Within HSE06 on r²SCAN geometries, an In atom (bonded to 5 O; 3.81 Å from the defect) at an O vacancy (charge 0; the missing O was bonded to 2 In and 2 Ga; nearest metals Ga at 1.0 Å, Ga at 2.2 Å, In at 2.2 Å, In at 2.8 Å and Ga at 3.2 Å) in amorphous In-Ga oxide (In:Ga = 1:5) (remark: such values missed their lab check, which had only other elements; a learned potential made the glass) is found to have a C_Q (e²qQ/h) of ¹¹⁵In of 168 MHz. Within r²SCAN+rVV10, the reaction O-Ta(NtBu)(NMe2)2* + NH3 → O-Ta(NtBu)(NH2)(NMe2)* + HNMe2 (co-reactant's ligand exchange; following O-H* + Ta(NtBu)(NMe2)3 → O-Ta(NtBu)(NMe2)2* + HNMe2; the grafted Ta is bonded to one O of the surface) on (101) surface of α-cristobalite SiO2 with 4.9 Q³ silanols per nm² (periodic cell with a 1.63 nm² cross section) (remark: this method missed its lab check on barriers; a lower path may exist) is found to have a ΔE‡ relative to the adsorbed reactants of 0.92 eV, a transition-state energy relative to the separated reactants of 0.17 eV, a reverse barrier from the adsorbed products of 0.68 eV and an overall barrier Eb (biggest climb from any state to a downstream state, up to and including desorption) of 0.95 eV. A free-standing (111) slab, 1.13 nm thick, of cubic platinum (space group Fm-3m) (5 layers of atoms, upper face decorated with ordered hydrogen adatoms (7.5 nm⁻²), J ∥ [10-1], T = 300 K) was studied in r²SCAN on rescaled PBEsol geometries (remark: not checked against measurements), where its Sharvin conductance per unit width with EF shifted by -0.2 eV equals 23.8 G₀/nm, its Sharvin conductance per unit width with EF shifted by -0.1 eV equals 25.3 G₀/nm, its Sharvin conductance per unit width with EF shifted by +0.1 eV equals 19.4 G₀/nm and its Sharvin conductance per unit width with EF shifted by +0.2 eV equals 16.9 G₀/nm. Within RPBE on r²SCAN geometries, interstitial magnesium diffusion in hexagonal tantalum nitride (space group P-62m) (remark: not checked against measurements; may not be converged with the cell's size) is found to have a highest saddle-point energy along the Mg diffusion path relative to bulk Mg of 10.23 eV. an isolated H atom on unsupported graphene containing an SW(55-77) defect (at the top of the permeation barrier) was studied in HSE06-D3(BJ) on r²SCAN+rVV10 geometries (remark: bonds of the sheet break open), where its total magnetic moment μ_tot (spin contribution) equals 1 μB. Reacted XeF2 (split into FXe (on O) and F (on In)) on C-type (bixbyite) In2O3(111) without adsorbates (adsorbed at an areal density of 0.56/nm²) was studied in r²SCAN on r²SCAN+rVV10 geometries (remark: other products may be lower), where its change in vacuum level on adsorption (after minus before) equals 0.34 eV. An O atom (bonded to 2 Ga and 2 Zn; to 1 Ga and 2 Zn without the defect; 3.81 Å from the defect) at an O vacancy (charge 0; the missing O was bonded to 2 Ga and 2 Zn; nearest metals Zn at 2.1 Å, Ga at 2.2 Å, Ga at 2.2 Å, Zn at 2.3 Å and Ga at 3.5 Å) in amorphous GaZnO_x (Ga/Zn = 2/1) was studied in r²SCAN (remark: not checked against measurements; a learned potential made the glass; with the core hole its sign may differ), where its O 1s binding energy shift in the initial-state approximation, relative to the O mean in the pristine film equals -0.23 eV and its initial-state oxygen 1s core-electron binding energy minus that of the same atom without the defect equals 0.87 eV. Within LDA on r²SCAN+rVV10 geometries, a free-standing (001) slab of monoclinic (P21/c) Hf0.5Zr0.5O2 with 6 cation layers (Hf and Zr on alternating planes, 2×1 lateral cell, bare faces, 1 Ca_Hf + 1 V_O in each 53 Å² cell, dopants at the film centre) (remark: not checked against measurements; its sign can depend on which middle layer the dopants took) is found to have a Δ(ΔE_vac) on doping (higher minus lower vacuum-level face of the undoped film) of 0.32 eV.